Computed values

At the GGA-PBEsol level, a Ti self-interstitial (Tiᵢ) in SiTi (Pnma) (with one Si atom displaced off-site) (remark: it's magnetic in only some functionals) shows a local magnetic moment of the Ti defect atom along the cell's of 0.00 μB.